DFT results

O dangling bond (backed by one Si) near the interface of SiO2 on Si(001), 3.8 Å into the amorphous SiO2 from interface 1, total charge 0, reaction: O-H → bare O + H on a nearby anion
functional: r2SCAN + transition-state theory with a kT/h prefactor
remark: one path at one site in one model; a route with other bond changes is lower; not checked against measurements
base-10 logarithm of the zero-point-corrected forward rate in s⁻¹ at 125 °C: -18.5
base-10 logarithm of the zero-point-corrected forward rate in s⁻¹ at 400 °C: -5.4
decadic logarithm of the ZPVE-corrected rate constant of the reverse reaction in s⁻¹ at 125 °C: 10.8
decadic logarithm of the ZPVE-corrected rate constant of the reverse reaction in s⁻¹ at 400 °C: 11.9